Task: estimate the r2SCAN result for a stack of amorphous SiO₂ between TiN(001) electrodes with 1.7 extra O atoms/nm² (interface 1) (remark: one small model of the interface).
Answer: areal density of electrode–oxide N-Si bonds 0.9 per nm², mean N-Si bond length across the electrode/oxide interface 1.71 angstrom, areal density of electrode–oxide Ti-O bonds 8.6 per nm² and mean Ti-O bond length across the electrode/oxide interface 2.16 angstrom

Task: estimate the LC-ωPBE-D3(BJ)/SMD//B3LYP-D4 result for the aqueous cleavage of the Si-O bond of Si(OH)3-OSiH3 (a cluster model of SiO2) by OH⁻ (4 further explicit waters, etchant at 1 mol/L, associative path) (remark: this method missed its lab check; the change with temperature is unreliable).
Answer: log10 of the per-bond transition state theory rate in s⁻¹ at 80 °C in 1 M etchant 2.7

Task: estimate the r2SCAN-D4//ωB97X-D3(BJ) result for the gas-phase dissociative ionization e⁻ + Ga(OEt)2 → Ga(OEt)⁺ + OEt + 2 e⁻ (remark: not checked against measurements; a structure keeps a stray imaginary mode).
Answer: thermochemical threshold at 0 K 10.35 eV

Task: estimate the PBEsol ΔSCF on r2SCAN+rVV10 geometries result for a surface Mo atom (bonded to O and 10 Mo, and to O of the adsorbate; 1.1 Å below the adsorbate-free surface's top heavy atom) beside intact adsorbed HCOOH on Mo(110) with half a monolayer of O adsorbed at three-fold hollows in a (2×1) pattern (coverage 0.89 per nm²) (remark: at best metastable, as a reacted form is lower).
Answer: Mo 3d5/2 core-level binding energy relative to EF (calibrated against one experimental peak) 228.13 eV and Mo 3d5/2 binding energy shift relative to the substrate peak 0.24 eV

Task: estimate the r2SCAN result for HfO₂ (Pca2₁) (stress-free).
Answer: a 5.247 angstrom, lattice constant b 5.030 angstrom and c 5.059 angstrom

Q: What does PBEsol give for wurtzite-type AlN with boron substituted on 12.5% and gadolinium on 12.5% of the cation sites (stress-free, one quasi-random Al36B6Gd6N48 cell) (remark: the same calculation in r2SCAN+rVV10 missed its lab check)?
A: The high-frequency dielectric constant perpendicular to the c axis is 5.29 and the ε∞ parallel to c is 5.39.

Task: estimate the B2GP-PLYP-D3(BJ)//ωB97X-D3(BJ) result for gaseous MoH2Cl2⁺ (quartet, rearranged, cation of: dichlorodihydridomolybdenum) (remark: a ground state's spin is unsure).
Answer: electronic energy of the doublet relative to the quartet -0.01 eV

Q: What does r2SCAN-D4//ωB97X-D3(BJ) give for the product complex of the gas-phase ligand exchange Ti(N(CH3)2)3Cp + AlH3 → TiH(N(CH3)2)2Cp + AlH2(N(CH3)2) (singlet) (remark: not checked against measurements)?
A: The H(298 K) − ΣH(free reactants, 298 K) is -147.5 kJ/mol.

Q: What does ωB97M-V/C-PCM//B3LYP-D4 give for the aqueous cleavage of the Si-O bond of Si(OH)2F-OSi(OH)3 (a cluster model of SiO2) by water (helped by NH4⁺) (3 further explicit waters, etchant at 1 mol/L, associative path) (remark: this method missed its lab check)?
A: The Gibbs free energy barrier at 25 °C (largest rise from the reactants or any preceding minimum) is 67.1 kJ/mol and the log10 of the per-bond transition state theory rate in s⁻¹ at 25 °C in 1 M etchant is 1.0.

Q: What does HSE06 give for a Si atom (bonded to 3 O at 1.62 to 1.65 Å and 1 Si at 2.51 Å; 1.3 Å from the defect's centre; 5.3 Å into the amorphous SiO2 from the interface) at an O vacancy (charge 0; 4.5 Å into the amorphous SiO2 from the interface) in a stack of SiO₂/strained-Si₀.₇₅Ge₀.₂₅(001) (in-plane lattice constant of Si) (remark: one small model of the interface; the alloy is an ordered stand-in)?
A: The IAO partial charge on Si in the ground state is 1.42 e.

Task: estimate the r2SCAN+rVV10//rev-vdW-DF2 result for the step in which adsorbed CH₃CHC(C)O and adsorbed O react to give adsorbed CH₂CHC(C)O and adsorbed OH on Ru(101̄5) (remark: the same calculation in rev-vdW-DF2 missed its lab check).
Answer: transition-state energy relative to the separately adsorbed reactants 1.71 eV

Q: What does HSE06 on r2SCAN geometries give for slip by 1/2[11̄0] on the (111) plane in SiC in F4̄3m (in the shuffle set, with 10×10²⁰ free electrons per cm³) (remark: not checked against measurements)?
A: The unstable SFE with both in-plane and out-of-plane relaxation is 3794 mJ/m².